First-principles data

PBEsol ΔSCF on r2SCAN+rVV10 geometries gives a C atom (in C3H9AlNO; bonded to H, O and 2 C) of the adsorbed product of the step O-AlMe(OiPr)* + NH3 → O-Al(NH2)(OiPr)* + CH4 (earlier: AlMe2(OiPr) monomer binds at O-H and loses Me as CH4) on α-cristobalite SiO2(101) surface with 4.9 single silanol groups per nm² (adsorbate coverage of 0.61 per nm²) (remark: its lab check passed, but had no case like this; the product may have lower forms) a core-level C 1s binding energy (from the vacuum level of the adsorbate-free surface, calibrated to one measured line) of 291.98 eV.